Simulation summary

HSE06 hybrid DFT predicts that Cs2LiSrCl5 (Cmc21, #36) has a calculated band gap of 6.36 eV.

r2SCAN meta-GGA predicts that TaRhIrCu (F-43m, #216) has a calculated band gap of 0.00 eV.

HSE06 hybrid DFT predicts that RbCdInCl6 (P312, #149) has a calculated band gap of 5.06 eV.

r²SCAN+U+rVV10 predicts that CoMn2O6 (Cmce, #64) has a calculated band gap of 1.56 eV.

HSE06 hybrid DFT predicts that CsRb2As2 (C2/m) has a calculated band gap of 0.12 eV.

HSE06 hybrid DFT gives Rb8O5 (C2/m, #12) a calculated band gap of 0.00 eV.

HSE06 hybrid DFT predicts that BaCa2RuO5 (Immm, #71) has a calculated band gap of 0.00 eV.

r2SCAN meta-GGA gives BaMgPtZn2 (Imm2) a calculated band gap of 0.00 eV.

HSE06 hybrid DFT predicts that K2Tl3PuO6 (C2/m, #12) has a calculated band gap of 2.13 eV.

r²SCAN+U predicts that K3FeF6 (Fm-3m, #225) has a calculated band gap of 4.06 eV.

HSE06 hybrid DFT predicts that LiAc4AgO8 (Cmmm, #65) has a calculated band gap of 1.78 eV.

HSE06 hybrid DFT predicts that BaNd2S4 (Pnma, #62) (remark: 4f levels left out) has a calculated band gap of 2.46 eV.

r2SCAN meta-GGA gives CrCoIr6 (P-6m2, #187) a calculated band gap of 0.00 eV.

r2SCAN meta-GGA predicts that MgRuIn2 (Cmcm, #63) has a calculated band gap of 0.00 eV.

HSE06 hybrid DFT gives La4CS3 (P2/c, #13) a calculated band gap of 0.00 eV.

HSE06 hybrid DFT predicts that Ba2Cu3MgF14 (P-1, #2) has a calculated band gap of 1.95 eV.